InGa₃Se₂S₂ (P3m1, no. 156), under biaxial strain of -0.75% in the (0001) plane / PBE+D4 / energy relative to the unstrained structure: 0.997 meV atom⁻¹ / avg. in-plane stress (+ = tension): -0.879 GPa
AlF3 (Pm-3m), -2% biaxial strain in the (001) plane / WC / energy relative to the unstrained structure: 10.80 meV atom⁻¹ / avg. in-plane stress (+ = tension): -7.696 GPa
ZrMnAuIn (P4mm), +3% biaxial strain in the (110) plane / DFT (PBE) (remark: doubtful) / energy relative to the unstrained structure: 15.85 meV atom⁻¹
BeZnO2 (P3m1), -0.75% biaxial strain in the (0001) plane / DFT (PBE) / energy relative to the unstrained structure: 0.846 meV atom⁻¹ / avg. in-plane stress (+ = tension): -2.031 GPa
ordered Ge₀.₇₅Si₀.₂₅ (P3m1, no. 156), shear strain of +2.25% between the [0001] and [112̄0] directions / SCAN / energy relative to the unstrained structure: 1.613 meV atom⁻¹ / τ: 1.065 GPa
PbTiCSe (R3m, no. 160), under biaxial strain of -1.5% in the (0001) plane / rev-vdW-DF2 / energy relative to the unstrained structure: 2.876 meV atom⁻¹ / avg. in-plane stress (+ = tension): -1.220 GPa
BiSbSe₃, ultrathin sheet, +2% uniaxial strain along the shortest lattice vector / DFT-LDA / energy relative to the unstrained structure: 2.377 meV atom⁻¹ / uniaxial stress as force per unit width (positive for tension): 1.300 N/m
MgBi₂TiO₆ (R3̄, no. 148), under biaxial strain of +1.5% in the (0001) plane / DFT (PBEsol) / energy relative to the unstrained structure: 4.064 meV atom⁻¹ / avg. in-plane stress (+ = tension): 3.866 GPa
SmMn2Si2 (I4/mmm), -3% biaxial strain in the (001) plane / MACE-MPA-0 (machine-learned potential) / energy relative to the unstrained structure: 17.77 meV atom⁻¹ / avg. in-plane stress (+ = tension): -6.112 GPa
In₃GaSe₃S (P3m1, no. 156), under biaxial strain of -1.5% in the (0001) plane / PET-OMat-S+D3(BJ) (machine-learned potential) / energy relative to the unstrained structure: 3.407 meV atom⁻¹ / avg. in-plane stress (+ = tension): -1.348 GPa
Fe₁₃Mn₃ (P4/mmm, no. 123), under biaxial strain of -1.5% in the (001) plane / MEAM (force field) / energy relative to the unstrained structure: 3.344 meV atom⁻¹ / avg. in-plane stress (+ = tension): -2.929 GPa
CoNb₃S₆ (P6₃22, no. 182), under biaxial strain of +1.5% in the (0001) plane / SevenNet-0 (machine-learned potential) / energy relative to the unstrained structure: 5.306 meV atom⁻¹ / avg. in-plane stress (+ = tension): 3.268 GPa
Zr3N2O3 (Cmc21), -1.5% biaxial strain in the (001) plane / DFT (r2SCAN) (remark: doubtful) / energy relative to the unstrained structure: 8.091 meV atom⁻¹
NbW₂Mo (Pmmm, no. 47), shear strain of +3.38% between the [100] and [001] directions / PET-OMat-S (machine-learned potential) / energy relative to the unstrained structure: 4.827 meV atom⁻¹ / τ: 2.836 GPa
Cs₂MnS₂ (Ibam, no. 72), uniaxial strain ∥ [001]: -0.75% / PET-OMat-S+D3(BJ) (machine-learned potential) / energy relative to the unstrained structure: 0.247 meV atom⁻¹ / tension-positive uniaxial stress: -0.327 GPa
LSO (P2₁/c, no. 14), under biaxial strain of -2.25% in the (001) plane / DFT (PBE) (remark: doubtful) / energy relative to the unstrained structure: 12.17 meV atom⁻¹
antiperovskite Ti₃AlN, uniaxially strained by +3% along [110], zero transverse strain / MACE-MPA-0+D3(BJ) (machine-learned potential) / energy relative to the unstrained structure: 10.98 meV atom⁻¹ / tension-positive uniaxial stress: 8.265 GPa
alpha-GeSe (Pnma), -1.6% biaxial strain in the (100) plane / rev-vdW-DF2 / energy relative to the unstrained structure: 4.115 meV atom⁻¹ / avg. in-plane stress (+ = tension): -1.743 GPa
HgZnTe2 (R3m), +2% biaxial strain in the (0001) plane / DFT (PBEsol) / energy relative to the unstrained structure: 5.998 meV atom⁻¹ / avg. in-plane stress (+ = tension): 1.555 GPa
W₃AlC₂ (P6₃/mmc, no. 194), shear strain of +2.25% between the [112̄0] and [0001] directions / PET-OMAD-S (machine-learned potential) / energy relative to the unstrained structure: 2.279 meV atom⁻¹ / τ: 2.650 GPa
NiFe (R3̄m, no. 166), under biaxial strain of +1.6% in the (0001) plane / DFT (PBE) (remark: doubtful) / energy relative to the unstrained structure: 5.795 meV atom⁻¹
CaCu5-type LaCo₅ (P6/mmm, no. 191), uniaxial strain ∥ [11̄00]: -0.5% / MACE-MPA-0 (machine-learned potential) / energy relative to the unstrained structure: 0.040 meV atom⁻¹ / tension-positive uniaxial stress: -0.185 GPa
GaSn (Imm2), +2% biaxial strain in the (001) plane / SevenNet-l3i5 (machine-learned potential) (remark: doubtful: it relaxed to a cell whose proportions differ from the given one's by over 8%) / energy relative to the unstrained structure: 3.193 meV atom⁻¹ / avg. in-plane stress (+ = tension): 1.084 GPa
h-boron nitride, uniaxial strain ∥ [112̄0]: -1% / GFN1-xTB (tight binding) / energy relative to the unstrained structure: 2.252 meV atom⁻¹ / tension-positive uniaxial stress: -7.924 GPa